First-principles data

* nickel aluminum silicide (Ni3Al2Si3) [P4/nmm, no. 129], (203) surface, spin-paired calculation: r2SCAN meta-GGA surface formation energy 1.6 J/m²
* In3OTe (211) surface [Pm-3m, no. 221]: r2SCAN+rVV10 (remark: perhaps lowered by a distortion) surface formation energy 0.1 J/m²
* titanium tantalum nitride (Ti2TaN3) [Immm, no. 71], (150) surface: r2SCAN meta-GGA surface formation energy 1.7 J/m²
* niobium nitride (Nb2N3) [Pnma, no. 62], (301) surface: DFT-LDA surface formation energy 2.2 J/m²
* SrYMgTaO6 (11-2) surface [Pc, no. 7]: r2SCAN meta-GGA surface formation energy 1.4 J/m²
* Pd2Cu intermetallic [P-3m1, no. 164], (0001) surface: r2SCAN meta-GGA surface formation energy 1.3 J/m²
* Cu2ZnSiTe4 (010) surface [Pc, no. 7]: r2SCAN meta-GGA surface formation energy 0.2 J/m²
* calcium nickel boride (CaNi4B) [P6/mmm, no. 191], (11-23) surface, spin-paired calculation: DFT (PBEsol) surface formation energy 2.1 J/m²